monoclinic Pd6SnBi2 intermetallic [No. 8], Al_Sn, on 1 of 4 sublattice sites by DFT (r2SCAN) => substitution energy -0.5 eV
4H-NbSe2 [P-6m2], W substituting for Nb (site 3 of 3), 1 in 12 by PET-MAD-S 1.6 (machine-learned potential) (remark: doubtful: it includes the strain energy of another functional's geometry) => substitution energy 1.1 eV
ferroelectric LiTaO3, Ba_Ta, on 1 of 8 sublattice sites by MACE-MPA-0 (machine-learned potential) => substitution energy 9.5 eV
tetragonal YMnPt6 intermetallic [No. 123], Ag_Pt (next to 4 Mn and 8 Pt), on 1 of 24 sublattice sites by hybrid DFT (HSE06) => substitution energy 0.8 eV
ecandrewsite (ZnTiO3), Na_Ti, on 1 of 8 sublattice sites by SevenNet-0 (machine-learned potential) => substitution energy 9.3 eV
rhombohedral AlF3, Cl_F, on 1 of 24 sublattice sites by DFT (r2SCAN) => substitution energy 4.1 eV
Ge5Si [P-1], Ga substituting for Ge (site 5 of 5), 1 in 20 by DFT (PBEsol) => substitution energy 0.3 eV
orthorhombic scandium germanide (ScGe2) [No. 63], As_Ge (next to 2 Ge and 6 Sc), on 1 of 36 sublattice sites by AM05 (remark: doubtful: it includes the strain energy of another functional's geometry) => substitution energy -0.5 eV
orthorhombic La2PtCu3 intermetallic [No. 69], Ag_Pt, on 1 of 6 sublattice sites by r²SCAN+SOC (remark: doubtful: it includes the strain energy of another functional's geometry) => substitution energy 1.7 eV
cubic sodium gold titanium telluride (NaAu3TiTe4) [No. 215], Se_Te, on 1 of 16 sublattice sites by PET-OMat-S (machine-learned potential) => substitution energy -0.3 eV
monoclinic In5Ga2P2As5 [No. 8], S_P (next to 1 Ga and 3 In), on 1 of 6 sublattice sites by DFT (r2SCAN) => substitution energy 0.0 eV
trigonal TiAl intermetallic [No. 156], Hf_Ti (site 1 of 5), on 1 of 20 sublattice sites by r²SCAN-L (remark: doubtful: it includes the strain energy of another functional's geometry) => substitution energy 0.3 eV
KInS [Cmcm], Se substituting for S, 1 in 12 by r²SCAN+D3(BJ)-ATM => substitution energy 0.3 eV
tetragonal tin sulfide (SnS2) [No. 141], Ir_Sn, on 1 of 8 sublattice sites by DFT (PBEsol) (remark: doubtful) => substitution energy 0.1 eV
orthorhombic ordered Mg0.4Cd0.2Zn0.4O [No. 44], Mn_Zn (site 1 of 2), on 1 of 10 sublattice sites by DFT (r2SCAN) => substitution energy -0.5 eV
hexagonal SrCo2Al9 intermetallic [No. 191], Zn_Co, on 1 of 4 sublattice sites by DFT (PBEsol) => substitution energy 2.9 eV
rhombohedral strontium vanadium oxide (Sr3V2O8) [No. 166], Ta_V, on 1 of 4 sublattice sites by LAK (remark: doubtful: it includes the strain energy of another functional's geometry) => substitution energy -0.7 eV
Mo3Ni [Pm-3n], Ta substituting for Mo, 1 in 24 by r²SCAN+SOC => substitution energy -0.2 eV
rhombohedral LuAlB2O6 [No. 148], N_O, on 1 of 24 sublattice sites by DFT (r2SCAN) => substitution energy 5.1 eV
trigonal ordered Mg0.25Zn0.75Se0.5Te0.5 [No. 156], Al_Zn (next to 1 Se and 3 Te), on 1 of 12 sublattice sites by DFT (PBEsol) => substitution energy 0.9 eV
tetragonal ordered MgSn0.5Si0.5N2 [No. 82], Al_Si, -1.5% (001) epitaxial strain, dopant fraction 1/4 by hybrid DFT (HSE06) (remark: doubtful: it includes the strain energy of another functional's geometry) => substitution energy 2.8 eV
B1 HfC, Re_Hf, on 1 of 16 sublattice sites by DFT (PBEsol) => substitution energy 3.1 eV
monoclinic barium strontium titanium oxide (Ba2SrTi3O9) [No. 8], K_Ba, on 1 of 4 sublattice sites by hybrid DFT (HSE06) (remark: doubtful: it includes the strain energy of another functional's geometry) => substitution energy 5.4 eV
MgZn4Te5 [I-4m2], Al substituting for Zn (site 1 of 2), 1 in 12 by DFT (PBEsol) => substitution energy 1.3 eV